Calculated properties

A neutral H interstitial defect (Hᵢ) in Mn₃FeNi₁₂ (Cmmm) (32-atom cell, from the pure elements) was studied in PET-OMat-S (machine-learned potential), where its formation energy equals 0.08 eV.